[HSE06 on r2SCAN geometries] ZnO (P63mc) with Ga on 2.78% of the Zn sites (1.2×10²¹ cm⁻³), periodic array of neutral dopants, at the undoped r2SCAN lattice, no spin-orbit coupling (remark: this method missed its lab check): optical effective mass along c (undoped host with as many electrons in rigid bands) = 0.435 m_e, optical effective mass perpendicular to c (undoped host with as many electrons in rigid bands) = 0.453 m_e
[HSE06 on r2SCAN geometries] a-InGaZnO4 cooled at a rate of 3 × 10¹² K/s, O atom (bonded to 2 In, 1 Ga and 1 Zn; 3.07 Å from the defect) at an O vacancy holding one H (charge -1; as H on metal; the missing O was bonded to 2 In, 1 Ga and 1 Zn; nearest metals In at 1.3 Å, In at 2.1 Å, Ga at 2.3 Å, Zn at 2.7 Å and Ga at 3.4 Å) (remark: such values missed their lab check; a learned potential made the glass; metals trap two of the electrons, and in HSE06 such forms are almost never as stable as charge +1): quadrupole coupling C_Q of ¹⁷O = -3.08 MHz
[PBEsol] polar orthorhombic (Pca21) Hf0.5Zr0.5O2 with La on 12.5% of the cation sites and compensating vacancies on 3.12% of the O sites, (111) layer strained biaxially by 0%, random alloy modelled by a single Hf14Zr14La4O62 SQS, no domain walls, long axis as 1 and polarization direction as 3, fluorite taken as the nonpolar reference (remark: not checked against measurements): elastic constant C11 = 300 GPa, elastic constant C22 = 341 GPa, elastic constant C33 = 358 GPa, elastic constant C23 = 128 GPa, elastic constant C13 = 113 GPa, elastic constant C12 = 120 GPa
[PBEsol] anatase TiO2 with 2 Y for Ti and 1 O vacancy in 8 formula units, lowest arrangement found, stress-free, space group P1, the ideal anatase cell's axes a ≤ b (remark: the same calculation in r2SCAN+rVV10 missed its lab check; the anatase cell is probably only metastable; the anatase cell is partly reconstructed): soft-mode frequency along a = 410 cm-1, soft-mode frequency along b = 128 cm-1, soft-mode frequency along c = 268 cm-1, soft-mode share of the ionic permittivity along a = 0.12, soft-mode share of the ionic permittivity along b = 0.17, soft-mode share of the ionic permittivity along c = 0.12